Computed values

Calculations on a single tin atom substituted into the titanium lattice 4.5 Å beneath the (0001) face with BEEF-vdW on rescaled rev-vdW-DF2 geometries (remark: the same calculation in rev-vdW-DF2 missed its lab check on pure metals; magnetic, but relaxed without spin) yield an E_sub (Sn replacing Ti, solid α-Sn and solid Ti references) of -0.92 eV.

Calculations on La at an Ta site in a-Ru₃₇Ta₃₇N₂₆ (mean of the per-site values) with r2SCAN (remark: not checked against measurements; a learned potential made the glass; only 2 sites gave a value) yield a substitutional energy with respect to bulk lanthanum and bulk tantalum of 1.01 eV.

Calculations on B at an Ru site in a-Ru₄₆W₂₈N₂₆ (mean of the per-site values) with PBEsol on r2SCAN geometries (remark: not checked against measurements; a learned potential made the glass; only 2 sites gave a value) yield a substitutional energy with respect to bulk boron and bulk ruthenium of 0.01 eV.

With rev-vdW-DF2, we obtain for substitutional I at the Ni site 5.0 Å below the Ni/Si-terminated NiSi(010) surface (indexed with b < a < c) (remark: this method missed its lab check on pure metals; metastable, as a structure with a displaced host atom lies lower) a formation energy of substitutional I on the Ni site, with μ_I from gas-phase HI − ½ H₂ and μ_Ni from ferromagnetic bulk Ni of 6.06 eV.

Calculations on Y at an Ta site in a-Ni₅₀Ta₅₀ (mean of the per-site values) with PBEsol on r2SCAN geometries (remark: not checked against measurements; a learned potential made the glass; only 2 sites gave a value) yield a substitutional energy with respect to bulk yttrium and bulk tantalum of 1.32 eV.

Calculations on Ga on Ru's site in amorphous Ru37Ta37N26 (mean over sites) with PBEsol on r2SCAN geometries (remark: not checked against measurements; a learned potential made the glass; only 2 sites gave a value) yield a substitutional energy with respect to bulk gallium and bulk ruthenium of -0.32 eV.

With r2SCAN+rVV10 on rescaled rev-vdW-DF2 geometries, we obtain for Rh in place of one Si atom 0.5 Å below the Si/Ti-terminated C54-TiSi2(131) surface (axes a < b < c) (remark: the same calculation in rev-vdW-DF2 missed its lab check on pure metals; metastable, as a structure with a displaced host atom lies lower) a reaction energy ΔE for host + Rh(s) → Rh-substituted host + Si(s) of -0.10 eV and an energy change on moving the impurity to this site from an equivalent site 4.6 Å below the surface of -1.15 eV.

Calculations on Ge at an Zr site in a-Zr₄₁Si₁₁N₄₈ (mean of the per-site values) with RPBE on r2SCAN geometries (remark: not checked against measurements; a learned potential made the glass) yield a substitutional energy with respect to bulk germanium and bulk zirconium of 4.03 eV.